Calculated properties

formula	symmetry	case	method	¹¹⁵In nuclear quadrupole coupling constant [MHz]	quadrupolar asymmetry parameter ηQ	site spin magnetisation (Voronoi-cell integration) [electrons]	s-orbital spin population in the atom's PAW sphere [electrons]	site-projected net spin of p character (PAW sphere) [electrons]	integrated d spin density inside the atomic PAW sphere [electrons]
bixbyite In2O3	Ia-3	Mo on In's site next to Si on In's site, charge +2, spin 1, on the In site with 6 O at a mean 2.19 Å and the In site with 6 O at a mean 2.19 Å, about C1 symmetry, nucleus: In with 6 O at 2.16 to 2.33 Å, 3.41 Å from the atom with the most spin	HSE06	180	0.42	0.007	0.006	0.002	0.001